DFT results

CsY2Zr2NbN6 (P-3m1, no. 164) | r2SCAN+rVV10 | volume: 14 Å^3/atom